DFT results

| Formula | Symmetry | Case | Functional | Remark | Result |
|---|---|---|---|---|---|
| 4H-SiC | P63mc | interstitial B, 4H polytype, charge +2, spin 1/2, about C3v symmetry, nucleus: Si with 4 C at 1.88 to 1.91 Å, 3.93 Å from the atom with the most spin, mean of 3 alike | PBEsol on HSE06 geometries | - | Voronoi spin population of the atom 0.005 electrons |
| aqueous-phase [Ti(C6H5O)(OH)3(H2O)] | - | distorted trigonal bipyramidal, singlet, ligand bound by 1 phenolic O; ligand, in any protonation state: phenolate | B3LYP-D4/C-PCM with no outer waters | - | O–H bond length for the most positively charged H 0.971 Å; ZPE correction 411.4 kJ mol⁻¹; CN(Ti) 5 |
| H at an interstitial site in amorphous In-Ga-Zn oxide (In:Ga:Zn = 3:1:1 at. ratio) | - | charge state +1, H forms a hydroxyl on an O with one Zn (1.94 Å) and two In neighbours (2.29, 2.33 Å), nearest other O 2.29 Å from H | DFT-r2SCAN | a learned potential made the glass; this method's wavenumbers just missed their lab check | harmonic ν(O-H) 3655 1/cm; O–H bond distance 0.969 Å; Bader atomic charge of H 0.55 e |
| gaseous MoH(CO)4⁺ | - | singlet, cation of: tetracarbonylhydridomolybdenum | ωB97M-V//ωB97X-D3(BJ) | - | singlet–triplet electronic energy gap (E_T − E_S) 0.24 eV |
| rhodium (Rh) | Fm-3m | freestanding 1.21 nm thick membrane with (110) surface orientation, made, thickness: 9 atomic layers, adsorbate: Cl (ordered, top side only), coverage: 9.8 atoms/nm² | DFT-r2SCAN | magnetic here, unlike the bulk, perhaps spuriously | separation of atomic planes 1 and 2 from the top after relaxation 1.365 Å; separation of atomic planes 2 and 3 from the top after relaxation 1.317 Å; separation of atomic planes 3 and 4 from the top after relaxation 1.349 Å |
| the reaction CH2NH2* → CH2* + NH2* on Si-terminated PtSi(011) (axes b < a < c) | - | - | rev-vdW-DF2 | - | stretched C-N bond length in the TS geometry (bond breaking) 2.19 Å; abs(ν_imag) at the TS, rigid slab 380 1/cm; net Bader charge on the adsorbate in the activated complex -1.07 e; zero-point vibrational energy correction to the forward reaction barrier -0.14 eV |
| amorphous Ga2O3 | - | interstitial H (charge 0; with one electron trapped on metals) | DFT-r2SCAN | not checked against measurements; a learned potential made the glass; such forms are almost never the stable ones; some sites may ionize in a larger cell | rms width of the whole ESR spectrum from In, Ga and H hyperfine splittings (mean of 4 sites) 109.6 mT; SD of the complete ESR hyperfine pattern from In, Ga and H (minimum of 4 sites) 96.3 mT; σ of the entire EPR pattern (In, Ga and H hfs), max of 4 sites 130.1 mT; 1σ spread among 4 sites in the standard deviation of the whole electron spin resonance pattern due to indium, gallium and hydrogen hyperfine splittings 15.4 mT |
| amorphous In-Ga-Zn oxide (In:Ga:Zn = 2:1:1) | - | O atom (bonded to 3 In and 1 Zn at 2.01 to 2.21 Å), defect-free, quenched sample 3 | DFT-r2SCAN | such values missed their lab check; a learned potential made the glass | nuclear quadrupole coupling constant C_Q of ¹⁷O 4.27 MHz; η (EFG) 0.07 |
| aqueous ligand exchange reaction [SiO2(OH)2]²⁻ + C2H4O3 → [SiO(C2H2O3)(OH)2]²⁻ + H2O | - | ligand, in any protonation state: glycolate | PBE0-D3(BJ)/SMD//B3LYP-D4 with 12 explicit outer waters | not checked against measurements, and ωB97M-V/SMD's mean absolute error on binding constants is 1.8 log units | base-10 logarithm of the equilibrium constant at 25 °C 6.5 |
| amorphous mixed oxide of indium, gallium and zinc in the atomic proportions 10:1:1 | - | In atom (bonded to 6 O; 2.63 Å from the defect) at interstitial H (charge -1; as a hydroxyl; nearest metals In at 2.6 Å, In at 2.7 Å, In at 2.7 Å, In at 2.8 Å and In at 2.9 Å) | DFT-r2SCAN | not checked against measurements; a learned potential made the glass; it may ionize in a larger cell; metals trap two of the electrons, and in HSE06 such forms are almost never as stable as charge +1; without the cell's charged background, about 0.2 eV higher per unit of positive charge; with the core hole its sign may differ | initial-state In 1s core-level shift (CLS) from the mean In binding energy in the defect-free film 0.32 eV; In 1s BE shift (initial state only, same atom, defective minus pristine) 0.13 eV |
| clean Si(001)-2×1 with rebonded SB steps | - | reaction Ge2H6(g) → Ge2H5* + H* (dissociative adsorption) at two neighbouring rebonded atoms at a step's foot (bare Si and bare Si), 4.73 nm² cell | RPBE//r2SCAN+rVV10 | r2SCAN+rVV10 missed its lab check on barriers; the steps were kept buckled, though a level form with spins is lower in some methods | transition-state energy relative to the separated reactants 0.26 eV |
| (2×2)-O_hcp/Ru(0001) at θ_O = 0.25 | - | surface Ru atom (bonded to 9 Ru, and to N of the adsorbate; 1.1 Å below the adsorbate-free surface's top heavy atom; one of 2 alike) beside reacted Sn(NMe2)4 (split into C6H18N3Sn (on Ru) and C2H6N (on Ru)), at a coverage of 0.99/nm² | RPBE ΔSCF on r2SCAN+rVV10 geometries | its lab check passed, but had no case like this; other products may be lower | Ru 3d5/2 core-level binding energy relative to E_F (calibrated against one experimental peak) 279.72 eV; ΔE_B(Ru 3d5/2) relative to the substrate line -0.27 eV |